Computed values

Formula  Symmetry  System  Functional  Specific surface energy [J/m^2]
FeIr2  Immm  (015) surface  r²SCAN  2.36